Formula, Symmetry, System, Method, Remark, Result
cubic V6RhGa, "Pm-3, no. 200", spin-orbit: if heavy, linear response in r2SCAN, -, electron-phonon coupling constant λ 0.72
orthorhombic Cs3TaO6, "Cmc21, no. 36", temperature: 300, "Boltzmann equation in PET-MAD, on a structure that the potential relaxed and DFT didn't", -, average phonon linewidth-to-frequency ratio at 300 K from the Boltzmann transport equation with a machine-learned interatomic potential 25.94 %
tetragonal Fe8Co3Au, "P4/mmm, no. 123", -, DFT (r2SCAN), -, formation energy -0.06 eV/atom
tetragonal NpWO6, "I4/m, no. 87", -, r2SCAN+U, -, atomic volume 15.1 Å³/atom
monoclinic NaBi3S5, "C2/c, no. 15", -, r2SCAN+rVV10, -, atomic volume 25.9 Å³/atom
K4Hf2(O2)F10, Pnnm, -, r2SCAN+rVV10, -, crystallographic density Dx 4.74 g/cm3; E_hull (compound itself excluded from the hull) 48 meV per atom; energy of cohesion 5.19 eV/atom
hexagonal Ti3S4, "P63/m, no. 176", -, DFT-PBEsol, -, shear modulus μ 58 GPa; E 141 GPa
orthorhombic AgTe, "Pbca, no. 61", "temperature: 600, bands: hse06, carriers: electrons, doping: 19", "strained cells' levels (r2SCAN, without spin-orbit coupling)", -, electron DP constant 2.4 eV
Ti2O3, Immm, -, r2SCAN+U, -, theoretical Kane parameter Ep for the transition across the lowest direct bandgap 0.00 eV; theoretical absorption onset offset E_onset − Eg 0.52 eV; birefringence at 589 nm 0.015; index of refraction at 589 nm 2.39
Y4Mg3In14Sn3N24, P3, -, HSEsol, -, net magnetic moment μ 0.00 Bohr magnetons per atom
LuSc5Ag6Sb8, R3m, no spin, r2SCAN+rVV10, -, crystallographic density Dx 6.98 g/cm3; energy of cohesion 3.92 eV/atom; density of states at the Fermi level 0.127 per eV per atom
monoclinic CuTi2O5, "C2/c, no. 15", -, Boltzmann equation in r2SCAN+U, -, "relative contribution of phonon coherences to the lattice thermal conductivity at 300 K (BTE, r2SCAN+U) 15.25 %; average phonon linewidth-to-frequency ratio at 300 K from the Boltzmann transport equation with r2SCAN+U 2.97 %"
monoclinic Rh8ZnSi3, "Pm, no. 6", -, DFT (r2SCAN), -, formation energy -0.61 eV/atom
monoclinic NaGeNbO5(10-1), "Cc, no. 9", -, r2SCAN+rVV10, -, surface energy σ 1.27 J/m²
tetragonal Li2BaGa2O2N2, "P42/m, no. 84", -, DFT (LDA), -, crystallographic density Dx 5.49 g/cm3; E_hull (compound itself excluded from the hull) 50 meV per atom
triclinic Al2TiO5(210), "P-1, no. 2", -, DFT (r2SCAN), -, ionization potential (semilocal DFT) 7.94 eV; E_vac − E_CBM (semilocal DFT) 4.13 eV
K5CuO2(O2), Cc, temperature: 300, Boltzmann equation in the hybrid HSE06, relaxed again to a c axis 15% longer than its try's, "κl,avg (HSE06, T = 300 K) 0.97 W/(m·K); lattice contribution to the thermal conductivity at 300 K, minimized over direction (Boltzmann equation, HSE06 hybrid functional) 0.80 W/(m·K); max/min LTC anisotropy at 300 K (DFT-HSE06 + BTE) 1.55; mean relative phonon linewidth at 300 K (BTE, HSE06) 6.19 %; off-diagonal fraction κOD/κL at 300 K from phonon Boltzmann transport at the HSE06 level 44.78 %"
cubic (SF3)(BF4), "P213, no. 198", -, r2SCAN+rVV10, -, crystallographic density Dx 2.45 g/cm3; E_hull (compound itself excluded from the hull) 19 meV per atom; energy of cohesion 4.06 eV/atom
orthorhombic GaAlTeO6, "Cmmm, no. 65", -, DFT (r2SCAN), -, "lattice contribution to the thermal conductivity along a at 300 K (Boltzmann transport, r2SCAN functional) 25.32 W/(m·K); κph(300 K) parallel to b from the Peierls–Boltzmann equation at the r²SCAN level 23.19 W/(m·K); c-axis κ_lat at 300 K from first-principles Boltzmann transport (r²SCAN) 26.98 W/(m·K); phonon mean free path at 50% cumulative lattice thermal conductivity at 300 K (BTE, r2SCAN) 81.7 nm; mean κ_lat at 300 K with no phonon–isotope scattering (r2SCAN phonon BTE) 25.72 W/(m·K); τ_4ph⁻¹/τ_tot⁻¹ for heat-carrying modes (r2SCAN-BTE, T = 300 K) 2.4 %"
orthorhombic Cs2WO2Cl2F2, "Imm2, no. 44", -, DFT (r2SCAN), -, net magnetic moment μ 0.00 Bohr magnetons per atom
cubic Mo6IrSi(221), "Pm-3, no. 200", -, DFT-PBEsol, -, work function Φ 4.31 eV
monoclinic Cs4Hg3ZnIn4Te12(111), "C2/c, no. 15", -, DFT (r2SCAN), -, surface energy σ 0.26 J/m²
tetragonal BaAu2Bi2(213), "I4/mmm, no. 139", -, r2SCAN+rVV10, -, work function Φ 3.52 eV
tetragonal Tm3As2S3, "I4/mmm, no. 139", -, the free ion's multiplets, -, free-ion μ_eff of the f ion at 300 K 7.6 μB